DFT results

r2SCAN+U+rVV10 gives FeSn$_2$F$_6$ (P$\bar{1}$, triclinic) a rms displacement along one axis at 298 K (Fe) of 0.121 Å, a rms displacement along one axis at 298 K (Sn) of 0.123 Å and a rms displacement along one axis at 298 K (F) of 0.139 Å.
r2SCAN gives Mn$_3$TiS$_6$ (R3, rhombohedral) a rms displacement along one axis at 298 K (Mn) of 0.093 Å, a rms displacement along one axis at 298 K (Ti) of 0.098 Å and a rms displacement along one axis at 298 K (S) of 0.095 Å.
r2SCAN+rVV10 predicts that GeO (Pmn21) has a rms displacement along one axis at 298 K (Ge) of 0.100 Å and a rms displacement along one axis at 298 K (O) of 0.108 Å.
r2SCAN gives GdMoN$_3$ (C2/c, monoclinic) a rms displacement along one axis at 298 K (Gd) of 0.083 Å, a rms displacement along one axis at 298 K (Mo) of 0.067 Å and a rms displacement along one axis at 298 K (N) of 0.091 Å.
r2SCAN gives Y$_2$(CO$_3$)$_3$ (I2$_1$3, cubic) a rms displacement along one axis at 298 K (Y) of 0.080 Å, a rms displacement along one axis at 298 K (C) of 0.100 Å and a rms displacement along one axis at 298 K (O) of 0.124 Å.
r2SCAN predicts that MgInGaF6 (P312) has a rms displacement along one axis at 298 K (Mg) of 0.117 Å, a rms displacement along one axis at 298 K (In) of 0.180 Å, a rms displacement along one axis at 298 K (Ga) of 0.111 Å and a rms displacement along one axis at 298 K (F) of 0.139 Å.
r2SCAN+U predicts that GdV(PO$_4$)$_2$ (C2, monoclinic) has a rms displacement along one axis at 298 K (Gd) of 0.078 Å, a rms displacement along one axis at 298 K (V) of 0.066 Å, a rms displacement along one axis at 298 K (P) of 0.066 Å and a rms displacement along one axis at 298 K (O) of 0.086 Å.
r2SCAN gives Zn$_2$MoO$_4$(TeO$_3$) (P2$_1$, monoclinic) a rms displacement along one axis at 298 K (Zn) of 0.099 Å, a rms displacement along one axis at 298 K (Mo) of 0.093 Å, a rms displacement along one axis at 298 K (Te) of 0.090 Å and a rms displacement along one axis at 298 K (O) of 0.121 Å.